Relaxed structures from a DFT study of interstitial H near the interface of SiO2 on GaN(1-100)

They can include metastable forms and reference structures, such as a clean host or a free molecule. Learned potentials proposed many of the starting structures, and made any amorphous part.

A periodic cell (Ga160H9N160O140Si70, charge -1), relaxed in HSE06:
539
Lattice="12.7344 10.3688 0 -12.7344 10.3688 0 -0.7418 0.9081 25.2844" pbc="T T T"
N -1.843 4.703 0.429
N -1.839 15.071 0.416
Ga -1.831 2.73 0.605
N 4.574 4.839 0.636
Ga 1.391 8.045 0.615
N -11.272 10.037 0.606
N 1.463 10.036 0.609
Ga -1.828 13.096 0.597
N 4.572 15.208 0.636
Ga 1.394 18.415 0.611
Ga 1.403 2.797 0.695
N -5.025 4.609 0.707
N 1.394 4.749 0.677
Ga -1.805 7.935 0.658
Ga -5 8.019 0.697
Ga 7.74 8.018 0.696
N -1.883 9.89 0.65
N 10.851 9.89 0.651
Ga 1.404 13.162 0.695
N -5.02 14.979 0.699
N 1.396 15.115 0.675
Ga -1.801 18.303 0.654
Ga -8.185 8.059 0.813
Ga 4.551 8.057 0.808
N -8.114 10.014 0.832
N 4.621 10.013 0.832
Ga -8.142 13.25 0.81
Ga 4.592 13.249 0.811
N -5.038 9.99 0.908
N 7.697 9.988 0.908
Ga -5.003 13.066 0.945
Ga 7.731 13.065 0.948
Ga -0.215 0.239 1.503
Ga -0.252 5.425 1.481
Ga -0.215 10.606 1.506
Ga -3.395 15.731 1.545
Ga -0.252 15.791 1.475
N -0.224 2.189 1.578
Ga -3.4 5.364 1.552
Ga 2.967 5.481 1.601
N -3.399 7.312 1.623
N -0.188 7.378 1.59
N -0.224 12.557 1.577
Ga 2.966 15.848 1.602
N -3.39 17.68 1.624
N -0.185 17.745 1.588
Ga -6.567 5.427 1.66
Ga 6.172 5.427 1.655
N -6.577 7.37 1.688
N 2.92 7.423 1.672
N 6.163 7.37 1.681
Ga -3.388 10.582 1.726
Ga 9.346 10.581 1.726
Ga -9.749 10.653 1.697
Ga 2.986 10.65 1.7
N -3.33 12.526 1.725
N 9.402 12.525 1.729
N -9.753 12.603 1.687
N 2.982 12.601 1.689
N 2.918 17.79 1.676
Ga -6.588 10.638 1.84
Ga 6.146 10.637 1.841
N -6.621 12.576 1.835
N 6.112 12.575 1.837
N -0.23 15.153 3.349
Ga -0.225 2.824 3.421
N -3.39 4.774 3.419
N -0.231 4.786 3.352
N 2.971 4.81 3.436
Ga -0.205 8.006 3.428
N -0.207 9.972 3.378
Ga -0.223 13.189 3.42
N -3.385 15.143 3.415
N 2.97 15.177 3.437
Ga -0.203 18.373 3.425
N -0.207 20.338 3.375
Ga -3.364 2.822 3.525
Ga 2.966 2.855 3.508
Ga -9.795 8.023 3.506
Ga -6.578 7.998 3.527
Ga -3.39 7.971 3.462
Ga 2.942 8.023 3.505
Ga 6.163 7.999 3.519
Ga 9.353 7.969 3.465
N -3.384 9.93 3.524
N 9.352 9.927 3.524
N -9.77 9.981 3.499
N 2.966 9.982 3.503
Ga -3.362 13.19 3.522
Ga 2.966 13.22 3.51
N -6.579 15.17 3.491
N 6.151 15.17 3.496
N -6.587 9.948 3.609
N 6.148 9.95 3.611
Ga -6.585 13.222 3.61
Ga 6.148 13.22 3.613
Ga -1.792 5.42 4.349
Ga 1.351 5.43 4.346
Ga -1.788 15.784 4.348
Ga 1.351 15.793 4.343
N -1.774 2.178 4.409
N 1.356 2.204 4.378
Ga -4.967 5.421 4.394
Ga 4.549 5.444 4.402
N -8.197 7.385 4.423
N -4.975 7.365 4.419
N -1.788 7.369 4.372
N 1.355 7.38 4.403
N 4.549 7.388 4.407
N 7.767 7.365 4.415
Ga -11.383 10.617 4.372
Ga -1.771 10.591 4.386
Ga 1.352 10.613 4.383
Ga 10.962 10.59 4.382
N -1.773 12.55 4.41
N -4.959 12.555 4.444
N 1.356 12.571 4.381
N 7.775 12.555 4.447
Ga -4.964 15.79 4.39
Ga 4.546 15.808 4.406
N -1.776 17.735 4.385
N 1.354 17.745 4.41
Ga -8.196 10.615 4.458
Ga -4.965 10.596 4.453
Ga 4.538 10.615 4.466
Ga 7.77 10.595 4.455
N -8.197 12.569 4.454
N 4.536 12.571 4.46
Ga -1.793 2.829 6.237
Ga 1.361 2.838 6.219
N -4.973 4.783 6.231
N -1.802 4.781 6.193
N 1.362 4.79 6.19
N 4.563 4.792 6.232
Ga -1.789 8.008 6.219
N -11.369 9.967 6.207
N -1.784 9.965 6.223
N 1.367 9.968 6.218
N 10.951 9.958 6.219
Ga -1.791 13.192 6.241
Ga 1.362 13.195 6.225
N -4.97 15.152 6.226
N -1.797 15.15 6.197
N 1.363 15.153 6.19
N 4.557 15.159 6.239
Ga -1.778 18.372 6.232
Ga 1.369 18.38 6.248
Ga -8.191 8.013 6.266
Ga -4.978 8.007 6.26
Ga 1.369 8.006 6.252
Ga 4.554 8.017 6.253
Ga 7.762 8.007 6.256
N -8.191 9.963 6.269
N -4.977 9.96 6.271
N 4.545 9.97 6.278
N 7.762 9.96 6.273
Ga -8.184 13.211 6.272
Ga -4.967 13.198 6.27
Ga 4.549 13.204 6.281
Ga 7.768 13.198 6.273
N -0.216 2.185 7.149
Ga -0.221 5.432 7.149
Ga 2.952 5.438 7.139
N -9.786 12.558 7.137
Ga -6.569 15.795 7.147
Ga -0.217 15.785 7.149
Ga 2.949 15.79 7.14
Ga -3.376 5.421 7.154
N -6.59 7.374 7.161
N -3.375 7.372 7.153
N -0.228 7.377 7.154
N 2.976 7.383 7.154
N 6.156 7.376 7.157
Ga -9.79 10.607 7.155
Ga -6.586 10.604 7.156
Ga -3.372 10.601 7.155
Ga -0.201 10.594 7.176
Ga 2.941 10.597 7.183
Ga 6.152 10.603 7.162
Ga 9.365 10.602 7.156
N -6.572 12.561 7.156
N -3.379 12.56 7.178
N -0.214 12.554 7.158
N 2.948 12.557 7.151
N 6.164 12.562 7.162
N 9.357 12.558 7.18
Ga -3.377 15.786 7.152
Ga 6.165 15.792 7.151
N -3.366 17.738 7.152
N -0.2 17.739 7.198
N 2.949 17.745 7.194
Ga -0.207 20.971 7.153
Ga -0.225 2.838 8.976
N -3.381 4.783 8.994
N -0.233 4.778 8.98
N 2.963 4.779 8.959
Ga -6.592 8.012 9.001
Ga -3.356 8.012 8.992
Ga -0.168 7.995 9.036
Ga 2.934 8.002 9.041
Ga 6.141 8.01 9.001
N -9.784 9.965 8.979
N -6.593 9.961 8.973
N -3.387 9.97 8.98
N -0.206 9.96 9.004
N 2.954 9.963 9.009
N 6.152 9.962 8.978
N 9.357 9.968 8.984
Ga -9.776 13.207 8.961
Ga -6.57 13.208 8.986
Ga -3.39 13.199 9.019
Ga -0.215 13.179 8.992
Ga 2.949 13.178 8.983
Ga 6.166 13.205 8.992
Ga 9.347 13.204 9.021
N -0.218 15.146 8.988
N 2.951 15.147 8.969
N -6.557 15.159 8.982
N -3.379 15.151 8.992
N 6.17 15.159 8.988
Ga -3.362 18.381 8.984
Ga -0.18 18.382 9.049
Ga 2.951 18.391 9.048
N -0.205 20.33 8.982
N -1.8 2.197 9.938
N 1.368 2.176 9.853
Ga -4.962 5.406 9.931
Ga 4.555 5.437 9.863
Ga 1.366 5.501 9.886
N -4.974 7.357 9.853
N 1.386 7.375 9.883
N 7.769 7.357 9.857
Ga -11.357 10.586 9.926
Ga -8.188 10.591 9.892
Ga -5 10.62 9.864
Ga -1.791 10.601 9.903
Ga 4.553 10.581 9.904
Ga 7.74 10.621 9.87
Ga 10.948 10.61 9.902
N -8.168 12.546 9.853
N 1.367 12.503 9.881
N 4.571 12.549 9.867
N -4.995 12.578 9.943
N -1.805 12.568 9.939
N 7.743 12.579 9.948
Ga -4.965 15.772 9.932
Ga -1.802 15.774 9.945
Ga 1.369 15.816 9.901
Ga 4.555 15.804 9.864
N -1.778 17.73 9.942
Ga -1.798 5.42 9.951
N -8.192 7.386 9.964
N -1.786 7.369 9.956
N 4.559 7.385 9.966
Ga 1.376 10.492 10.015
N 1.398 17.763 10.067
Ga 1.374 2.896 11.623
Ga -4.96 8.033 11.638
Ga 7.779 8.032 11.643
Ga 1.37 13.231 11.639
N 4.574 4.789 11.661
N 1.36 4.851 11.704
N -11.351 9.932 11.744
N -8.212 9.958 11.708
N -5.024 9.977 11.657
N -1.801 9.961 11.708
N 4.549 9.956 11.718
N 7.732 9.979 11.667
N 10.955 9.953 11.714
Ga -8.181 13.21 11.651
Ga 4.567 13.225 11.659
N 1.359 15.2 11.708
N 4.565 15.179 11.669
Ga -1.786 2.862 11.773
N -4.941 4.779 11.79
N -1.822 4.806 11.807
Ga -8.171 8.026 11.826
Ga -1.741 8.009 11.789
Ga 4.582 8.014 11.832
Ga -5.022 13.197 11.807
Ga -1.802 13.218 11.775
Ga 7.72 13.206 11.81
N -4.941 15.14 11.793
N -1.829 15.167 11.799
Ga -1.771 18.375 11.761
N 1.39 9.944 11.897
Ga 1.41 18.384 11.999
N -9.788 12.6 12.502
N 2.963 12.64 12.519
N -0.16 2.149 12.603
Ga 2.993 5.414 12.627
N -6.501 7.337 12.586
N 6.27 7.327 12.615
Ga -6.608 10.539 12.648
Ga -3.417 10.568 12.586
Ga 9.334 10.586 12.579
N -3.402 12.507 12.635
N -0.178 12.539 12.626
N 9.345 12.519 12.632
Ga -6.588 15.743 12.643
Ga 2.981 15.782 12.637
Ga 6.152 15.753 12.634
N -3.4 17.792 12.641
N -3.422 7.429 12.653
Ga 6.142 10.539 12.663
Ga -9.778 10.621 12.699
Ga -0.257 10.566 12.732
Ga 3.011 10.677 12.73
N -6.645 12.5 12.712
N 6.098 12.512 12.726
Ga -0.212 15.744 12.735
Ga -0.198 20.921 12.678
Ga -0.2 5.404 12.757
Ga -3.384 5.452 12.814
Ga -3.391 15.811 12.808
Ga 1.489 8.253 12.93
N -0.237 17.697 12.894
N -0.318 7.329 13.023
N 3.256 7.305 13.149
N 3.082 17.742 13.087
H -3.376 12.778 13.617
H 9.371 12.79 13.615
O 2.885 4.45 14.135
Si -9.842 13.236 14.143
Si 0.043 2.764 14.232
O -0.188 4.338 14.241
Si -6.409 7.962 14.231
O -6.695 9.529 14.167
O 6.135 9.527 14.181
O -3.671 9.767 14.174
O 9.192 9.78 14.177
H -9.852 10.282 14.18
H 3.133 10.393 14.221
Si 0.043 13.167 14.245
Si 2.905 13.262 14.162
O -6.738 14.763 14.167
O 2.887 14.846 14.154
O 6.006 14.792 14.167
Si -3.493 18.556 14.242
Si 6.407 7.956 14.261
Si -3.588 8.177 14.26
O -0.621 9.671 14.296
Si -6.982 13.197 14.315
Si 5.768 13.227 14.324
O -0.165 14.747 14.253
O -0.212 19.987 14.252
H 1.564 8.685 14.44
Si -0.571 18.452 14.498
O -3.307 5.031 14.596
Si -0.739 8.098 14.6
O -3.255 15.408 14.589
O 1.512 2.302 14.771
O -8.467 12.72 14.802
O 1.515 12.694 14.773
O 4.283 12.768 14.829
O -7.566 7.066 14.916
Si 3.712 7.466 14.922
O -4.973 7.585 14.882
O 7.869 7.604 14.89
Si 3.601 17.851 14.868
O -2.11 18.127 14.928
O 5.29 7.061 15.007
O -2.27 7.724 15.035
O -1.069 1.925 15.051
O -1.083 12.362 15.071
O -6.081 12.511 15.435
O 6.685 12.563 15.442
O -9.068 8.912 15.675
O 3.795 8.908 15.714
O 2.822 16.827 15.84
O 0.172 17.772 15.752
O 2.875 6.465 15.874
O 0.01 7.416 15.852
Si -3.378 4.73 16.17
Si -3.378 15.101 16.16
O -4.829 14.493 16.483
Si -1.375 2.302 16.584
O -2.376 3.531 16.575
O -4.84 4.179 16.568
Si -1.356 12.715 16.615
O -2.331 13.968 16.644
Si -5.468 13.07 16.811
Si 7.259 13.11 16.842
O -4.487 11.853 17.14
O 8.226 11.883 17.177
O 0.009 2.739 17.276
O -3.068 5.873 17.273
Si -8.853 9.164 17.276
Si 3.924 9.169 17.313
O 0.054 13.115 17.28
O -3.18 16.274 17.253
O -1.949 11.447 17.415
O 10.761 11.411 17.395
Si 0.085 17.963 17.369
Si 2.776 6.447 17.499
Si 0.062 7.627 17.451
Si 2.768 16.792 17.467
O 0.388 9.2 17.641
O -9.955 10.293 17.642
O 2.805 10.296 17.644
O 0.38 19.536 17.593
O 1.231 16.966 17.934
O 1.237 6.628 17.954
O -9.116 7.711 17.958
O 3.627 7.728 18.003
O -7.466 9.634 17.995
O 5.293 9.641 18.059
O -6.428 13.34 18.065
O 6.266 13.343 18.077
O 3.404 5.126 18.179
Si -3.369 11.449 18.187
Si 9.36 11.473 18.202
O 3.4 15.474 18.15
O -1.269 17.652 18.168
O -1.259 7.333 18.314
Si -11.305 9.994 18.482
Si 1.463 10.019 18.504
Si -2.639 16.929 18.619
Si -2.62 6.544 18.663
Si 0.43 2.515 18.814
O -3.679 10.008 18.768
O 9.029 10.057 18.822
Si 0.436 12.903 18.83
O 1.652 3.463 19.112
O -11.928 11.343 19.059
O 0.863 11.379 19.087
O -3.798 17.916 19.149
O -3.822 7.499 19.162
O 1.614 13.894 19.175
Si 3.098 4.047 19.35
O -3.343 12.583 19.343
O 9.44 12.628 19.334
Si 3.093 14.42 19.349
O -8.573 13.216 19.388
O 4.121 13.187 19.38
Si -6.992 12.952 19.514
Si 5.707 12.952 19.528
Si -7.112 9.868 19.586
Si 5.633 9.874 19.648
O 1.867 9.049 19.704
O 1.836 19.392 19.681
O -0.765 2.95 19.788
Si -4.18 8.913 19.827
O -6.705 11.407 19.826
O -0.808 13.311 19.751
Si 8.56 8.933 19.858
O 6.026 11.421 19.875
O -2.318 15.992 19.927
O -2.313 5.596 19.964
O -5.793 9.017 20.027
O 6.952 9.022 20.09
Si -2.122 2.402 20.44
Si -2.154 12.766 20.428
O -8.421 9.58 20.517
O 4.329 9.578 20.581
O -6.336 13.8 20.735
O 6.346 13.826 20.74
O 3.107 4.693 20.821
Si -9.817 8.798 20.836
O 3.164 15.073 20.813
O 3.314 7.25 20.937
Si 2.928 8.794 20.868
O 3.313 17.626 20.919
O -1.833 11.296 20.976
O 10.907 11.286 20.966
O -4.57 5.315 21.187
O 5.467 5.82 21.229
O -3.313 9.122 21.197
O 9.436 9.114 21.224
O -4.578 15.717 21.158
O 5.494 16.242 21.243
Si -2.979 15.465 21.318
Si -2.972 5.07 21.351
O -2.636 3.491 21.507
Si 3.871 5.894 21.539
O -2.659 13.882 21.472
Si -6.047 15.166 21.543
Si 3.895 16.289 21.536
Si 6.679 15.176 21.556
O -0.68 8.996 21.784
Si -2.024 9.92 21.795
O -0.668 19.365 21.786
Si -2.01 20.291 21.803
O -10.667 9.175 22.145
O 2.057 9.155 22.169
O -2.387 5.753 22.732
O -2.393 16.138 22.706
Si 0.575 9.294 22.803
Si 0.591 19.671 22.797
O 3.482 5.794 23.118
O -12.417 10.885 23.124
O 0.31 10.878 23.132
O 3.491 16.182 23.11
O -6.031 15.052 23.165
O 6.676 15.053 23.178
O -2.219 10.42 23.312
O 10.529 10.433 23.316
O -4.525 11.048 23.834
O 8.212 11.047 23.834
O -7.308 11.078 23.896
O 5.427 11.079 23.897
O -10.106 11.269 23.856
O 2.628 11.268 23.855
O -4.467 6.594 23.955
O -4.463 16.974 23.953
Si -2.862 6.46 24.12
O 5.631 6.816 24.135
Si -2.858 16.833 24.105
O -7.103 6.828 24.151
O 0.54 8.433 24.163
O 0.561 18.81 24.156
Si -5.841 5.854 24.265
Si -2.992 11.402 24.294
Si 9.744 11.407 24.296
Si -11.638 11.664 24.272
Si 1.096 11.66 24.274
Si -5.834 16.222 24.255
O -2.647 2.599 24.378
O 0.787 2.856 24.376
Si 4.041 6.621 24.376
O -2.305 7.919 24.38
O -2.643 12.964 24.371
O 0.787 13.221 24.376
Si 4.04 16.998 24.379
O -2.294 18.29 24.375
O -9.256 8.106 24.53
O 3.483 8.099 24.526
H -5.698 8.74 24.466
H 7.044 8.736 24.465
Si -8.704 11.675 24.511
Si 4.03 11.675 24.511
Si -5.876 11.542 24.552
Si 6.861 11.541 24.552
O -8.659 13.267 24.553
O 4.075 13.267 24.554
O -5.785 13.114 24.666
O 6.955 13.112 24.668
H 0.683 5.994 24.997
H 0.687 16.358 24.995
